Within r2SCAN, interstitial O in amorphous InGaZnO4 of low density (5.53 g/cm³) (at a site where it rests at charge 0 as a peroxide ion, with O bonded to Zn at 2.09 Å, In at 2.12 Å, and O bonded to Zn at 2.14 Å, In at 2.15 Å) (remark: a learned potential made the glass; not checked against measurements, and a related check on crystals missed; the RPA puts such levels lower in energy; one site in one model) is found to have a (0/2-) CTL below the CBM of 1.26 eV.